Simulation summary

1. monoclinic Ga<sub>2</sub>O<sub>3</sub>, S–vacancy defect pair (S<sub>O</sub>–Va<sub>Ga</sub>), charge 0, spin 1/2, on the Ga site with 4 O at a mean 1.84 Å and the O site with 3 Ga at a mean 1.87 Å, about C1 symmetry, nucleus: Ga with 3 O at 1.83 to 1.87 Å and 1 S at 2.30 Å, 2.3 Å from the atom with the most spin: r²SCAN on HSE06 geometries (remark: a lower, rearranged state exists) quadrupole coupling eQVzz/h of ⁶⁹Ga 37.4 MHz, net spin on the atom (in its Voronoi cell) 0.008 electrons
2. wurtzite GaN, F–Fe defect pair (F<sub>N</sub>–Fe<sub>Ga</sub>), charge +1, spin 2, about Cs symmetry, nucleus: Ga with 4 N at 1.92 to 1.96 Å, 3.21 Å from the atom with the most spin, mean of 2 alike: r²SCAN on HSE06 geometries quadrupole coupling eQVzz/h of ⁶⁹Ga 5.64 MHz, net spin on the atom (in its Voronoi cell) 0.010 electrons